Crystal; Space group; Case; Method; Result; measured
Sn (tin); Cmce; -; DFT (PBE); "lattice constant a 10.41 Å; lattice constant b 6.645 Å; lattice constant c 6.471 Å; density 7.045 g/cm³; mean distance to the nearest neighbour 3.247 Å; shortest distance between two atoms 3.209 Å"; Sn (A5, I41/amd): density 7.3 g/cm³ (298 K)
Ga2PSb; P3m1; (11-20) slab, 8.1 Å film; DFT (PBEsol); electron affinity 3.95 eV; -